Computed values

hausmannite (Mn$_{3}$O$_{4}$); r²SCAN; orientation-averaged shear modulus G 48.1 GPa; Young's modulus (isotropic average) 130 GPa; isotropic Poisson's ratio 0.349; elastic constant C$_{11}$ 271 GPa; elastic constant C$_{12}$ 91.0 GPa; elastic constant C$_{13}$ 107 GPa